MS2 run on Ba2Pt2InSnGe4 in P4mm, 1 + 1 superlattice finished: density of states within about 0.4 eV of the Fermi level = 0.359 states/eV per atom
v2-sregTM run on NbVFe in P4/mmm, 1 + 1 superlattice (remark: doubtful) finished: density of states within about 0.4 eV of the Fermi level = 0.844 states/eV per atom, spin polarisation near the Fermi level = 24.38 %, largest spin moment on one atom = 1.559 μB
r2SCAN+SOC run on ordered TiZn0.5Cd0.5Mg2 in P4/mmm, 1 + 1 superlattice (remark: not the ground state; doubtful: the cells may be in different spin or electronic states, so their differences needn't come from the stated change) finished: density of states within about 0.4 eV of the Fermi level = 0.590 states/eV per atom
GGA-PBEsol run on UAsSe in P4/nmm finished: density of states within about 0.4 eV of the Fermi level = 1.817 states/eV per atom, spin polarisation near the Fermi level = 78.57 %, largest spin moment on one atom = 1.975 μB [experiment: ordered moment = 1.36 μB (for U, neutron diffraction)]
r²SCAN run on Sr2FeCuO4 in Amm2, 1 + 1 superlattice finished: density of states within about 0.4 eV of the Fermi level = 0.134 states/eV per atom, spin polarisation near the Fermi level = 4.38 %, largest spin moment on one atom = 3.174 μB
GGA-PBEsol run on YLuTa2N4 in P-3m1, 1 + 1 superlattice finished: density of states within about 0.4 eV of the Fermi level = 0.047 states/eV per atom
GGA-PBEsol run on TiNbAl2 in P4/mmm, 2 + 2 superlattice finished: density of states within about 0.4 eV of the Fermi level = 0.684 states/eV per atom, Young's modulus (Hill average) = 174.5 GPa, elastic constant C11 = 272.1 GPa, elastic constant C12 = 49.56 GPa, elastic constant C13 = 93.66 GPa, elastic constant C33 = 211.3 GPa
LDA run on NbS2 in R3m finished: density of states within about 0.4 eV of the Fermi level = 0.558 states/eV per atom
GGA-PBEsol run on InCrFBrCl in Pmmm, 3 + 3 superlattice finished: density of states within about 0.4 eV of the Fermi level = 0.171 states/eV per atom, spin polarisation near the Fermi level = 98.44 %, largest spin moment on one atom = 3.429 μB
GGA-PBEsol run on hcp copper finished: density of states within about 0.4 eV of the Fermi level = 0.315 states/eV per atom
LDA+SOC run on AuAlSn in P42/mmc, 1 + 1 superlattice finished: density of states within about 0.4 eV of the Fermi level = 0.292 states/eV per atom
mBEEF run on PdTeSe in P-3m1, 2 + 2 superlattice finished: density of states within about 0.4 eV of the Fermi level = 0.420 states/eV per atom